Calculated properties

[r²SCAN] La2 O7 Sc1 Ta1 (Imma) (remark: without LO-TO splitting): maximum zone-center phonon frequency (no LO-TO splitting) = 836 1/cm
[r²SCAN] olivine-type Mg2GeSe4: Mg-projected mean phonon frequency = 205 1/cm, Ge-projected mean phonon frequency = 205 1/cm, Se-projected mean phonon frequency = 141 1/cm
[r2SCAN+rVV10] Cu2 Mn1 Se2 Sn1 Te2 (C2) (remark: without LO-TO splitting): maximum zone-center phonon frequency (no LO-TO splitting) = 228 1/cm
[r2SCAN+U+rVV10] CrF4 (C2/c), at 300 K: phonon frequency below which 50% of the heat is carried = 64 1/cm, phonon frequency below which 90% of the heat is carried = 435 1/cm
[r2SCAN+rVV10] CsTbZnSe3 (Cmcm): root-mean-square displacement of zinc atoms along a at 298 K = 0.114 angstrom, b-axis RMS displacement of Zn at 298 K = 0.131 angstrom, r.m.s. amplitude of thermal vibration of Zn along the c-axis at T = 298 K = 0.101 angstrom, root-mean-square displacement of selenium atoms along a at 298 K = 0.099 angstrom, b-axis RMS displacement of Se at 298 K = 0.110 angstrom, r.m.s. amplitude of thermal vibration of Se along the c-axis at T = 298 K = 0.101 angstrom
[r²SCAN] ordered Mg0.5Zn0.5Se (I-42d) (remark: signs depend on the cell's orientation): nonlinear optical coefficient d14 = 9.82 pm/V
[r2SCAN+SOC] P2 S3 Se3 Sn1 (R3), electrons as charge carriers (remark: The undoped crystal's own electrons and holes change the coefficient by 10 μV/K or more up to 10¹⁸ per cm³ at 900 K, and the second set's often at heavier doping and lower temperature too. Those values hang on the gap, and on giving electrons and holes the same relaxation time. r2SCAN usually makes a gap too narrow. HSE06 gives these bands a gap of 1.51 eV): S at carrier concentration 1e+18 cm⁻³ and T = 900 K = -531 μV/K, S at carrier concentration 1e+19 cm⁻³ and T = 900 K = -459 μV/K, S at carrier concentration 1e+20 cm⁻³ and T = 900 K = -277 μV/K, S at carrier concentration 1e+21 cm⁻³ and T = 900 K = -118 μV/K
[r²SCAN] InGeF7 (P21): band center of the strongest IR absorption = 582 1/cm, intensity of the strongest infrared line = 451 km/mol, total infrared intensity = 2484 km/mol, highest polar LO phonon frequency = 724 1/cm
[r²SCAN] Bi1 S2 (C2/m), bismuth 4f core state, reference: bismuth, in space group 166: binding energy with respect to the top of the valence band = 157.66 eV, XPS binding energy shift = 0.66 eV, initial-state contribution to the core-level shift = 0.22 eV, final-state contribution to the core-level shift = 0.44 eV
[r²SCAN] Ba2 Cu1 Mg2 P3 (P6_3/mmc): formation energy = -1.03 eV per atom
[r2SCAN+rVV10] Br2 C1 Y2 (R-3m), 300 K: phonon frequency below which 50% of the heat is carried = 61 1/cm, phonon frequency below which 90% of the heat is carried = 158 1/cm
[r2SCAN+rVV10 and r2SCAN] Ba4 Bi3 K1 O1 (I4/mcm): band center of the strongest IR absorption = 266 1/cm, intensity of the strongest infrared line = 1234 km/mol, total infrared intensity = 2946 km/mol, highest polar LO phonon frequency = 320 1/cm
[r2SCAN+U] La1 Mo1 O4 (C2/c): largest phonon frequency in the Brillouin zone = 807 1/cm, highest zone-center longitudinal optical phonon frequency = 805 1/cm, phonon band centre = 334 1/cm, Debye temperature from the first moment of the phonon density of states = 641 K, maximum phonon gap = 76 1/cm, phonon zero-point energy E_ZP = 62.1 meV/atom
[r2SCAN+rVV10] Cu3 Nb1 Se2 Te2 (Cmm2), 600 K: force from third-order IFCs as % of that from second-order IFCs at classical thermal displacements = 27, % of heat-carrying phonon scattering from 4ph processes = 15, 100 × κ_C/(κ_P + κ_C) = 3
[r²SCAN] Al1 Cr1 S4 Zn1 (Imma), 300 K: phonon frequency below which 50% of the heat is carried = 59 1/cm, phonon frequency below which 90% of the heat is carried = 158 1/cm
[r²SCAN] Ca2 Mg1 S3 (P-3m1): highest polar LO phonon frequency = 368 1/cm
[r2SCAN+SOC] Bi1 Rb1 S4 Si1 (P2_1/c), hole transport: S at carrier concentration 1e+18 cm⁻³ and T = 900 K = 794 μV/K, S at carrier concentration 1e+19 cm⁻³ and T = 900 K = 596 μV/K, S at carrier concentration 1e+20 cm⁻³ and T = 900 K = 398 μV/K, S at carrier concentration 1e+21 cm⁻³ and T = 900 K = 203 μV/K
[r²SCAN] CuPdP2O7 (C2/c), at 600 K: ω at 50% κ_ph accumulation (100 nm grains) = 62 1/cm, ω at 90% κ_ph accumulation (100 nm grains) = 246 1/cm
[r²SCAN] Al2 S14 Si1 Y6 (P3), 300 K: phonon thermal conductivity along the a axis = 1.7 W/(m K), phonon thermal conductivity along b = 1.7 W/(m K), LTC along the c-axis = 1.9 W/(m K)
[r²SCAN] Na1 Nb1 O2 (P6_3/mmc), 300 K: phonon thermal conductivity along the a axis = 42 W/(m K), phonon thermal conductivity along b = 42 W/(m K), LTC along the c-axis = 8.7 W/(m K)
[r2SCAN+SOC] Ga2 Te3 (I4_1md) (remark: The undoped crystal's own electrons and holes change the coefficient by 10 μV/K or more up to 10¹⁸ per cm³ at 900 K, and the second set's often at heavier doping and lower temperature too. Those values hang on the gap, and on giving electrons and holes the same relaxation time. r2SCAN usually makes a gap too narrow. HSE06 gives these bands a gap of 1.41 eV): thermoelectric power of the undoped crystal at 600 K with density-of-states scattering = 447 μV/K, thermoelectric power of the undoped crystal at 900 K with density-of-states scattering = 285 μV/K
[r2SCAN+U] Ca1 Fe3 O13 P3 (P2_1/m), 300 K: force from third-order IFCs as % of that from second-order IFCs at classical thermal displacements = 14, % of heat-carrying phonon scattering from 4ph processes = 20, 100 × κ_C/(κ_P + κ_C) = 21
[r²SCAN] Al1 Be1 Cl1 Na4 O12 Si4 (I-4): largest longitudinal piezoelectric stress constant = 0.22 C m⁻², largest longitudinal piezoelectric charge coefficient = 2.7 pC/N, largest shear piezoelectric modulus d = 5.7 pC/N, hydrostatic piezoelectric strain coefficient (magnitude) = 0.0 pC/N, effective g_33 along the optimum direction = 62.1 mV m/N, largest squared electromechanical coupling coefficient for thickness vibration = 1.0 %
[HSE06] P4 S13 V2 (P-1): electronic contribution to the dielectric constant = 4.94, refractive index (RI) = 2.22, optical birefringence = 0.457, reflectivity below the band gap = 0.144, electronic contribution to the polarizability = 60.0 Å³ per formula unit
[HSE06+SOC] ordered Cd0.8Zn0.2S (R3m), hole transport: S at carrier concentration 1e+18 cm⁻³ and T = 900 K = 723 μV/K, S at carrier concentration 1e+19 cm⁻³ and T = 900 K = 525 μV/K, S at carrier concentration 1e+20 cm⁻³ and T = 900 K = 331 μV/K, S at carrier concentration 1e+21 cm⁻³ and T = 900 K = 159 μV/K
[r²SCAN] Pr3UO6Cl3 (P63/m): mean force-constant self-term for Pr = 151 N/m, mean force-constant self-term for U = 565 N/m, mean force-constant self-term for O = 166 N/m, mean force-constant self-term for Cl = 63 N/m
[r²SCAN] wurtzite ZnO: m_h* (Fröhlich model) = 1.5 m0, m_e* (Fröhlich model) = 0.20 m0
[r²SCAN] Bi2 Mg1 O4 (C2/m), 300 K: median v_g (heat carriers, highest-κ direction) = 2.2 km s⁻¹, median lifetime of the phonons responsible for heat conduction along the easiest heat-flow direction = 4.7 ps
[r²SCAN] Ge3 O25 P6 Si2 (P-31c), 600 K: phononic part of the thermal conductivity = 1.8 W/(m K), κ_L (isotopically pure) = 1.8 W/(m K), phonon thermal conductivity κ_ph in grains of size 100 nm = 1.7 W/(m K), thermal diffusivity due to phonons = 0.65 mm²/s, isochoric heat capacity per unit volume = 2.75 MJ/(m³ K), specific-heat-weighted anharmonic phonon linewidth in percent of frequency = 5.2
[r²SCAN] Au1 I4 K1 O12 (P1), 300 K: phonon thermal conductivity along the a axis = 0.42 W/(m K), phonon thermal conductivity along b = 0.78 W/(m K), LTC along the c-axis = 1.1 W/(m K)
[r²SCAN] Heusler YPd2In: resistivity ρ at 300 K = 22.0 μΩ·cm
[HSE06] Ce1 Hf7 O16 (P-1), hole transport: maximum power factor divided by relaxation time at room temperature = 11 ×10¹⁰ W/(m K² s), maximum power factor divided by relaxation time at 600 K = 12 ×10¹⁰ W/(m K² s), maximum power factor divided by relaxation time at 900 K = 12 ×10¹⁰ W/(m K² s)